Simulation summary

## ScCmO4 [No. 123]
r²SCAN results
size of the spin moment μS per curium atom with spin-orbit interaction included: 5.21 μB
O spin moment magnitude (with SOC): 0.21 μB
net spin moment with SOC: 4.85 μB per formula unit

## U4Re7Si6 [No. 229]
r²SCAN results
U spin moment magnitude (with SOC): 0.51 μB
net spin moment with SOC: 1.84 μB per formula unit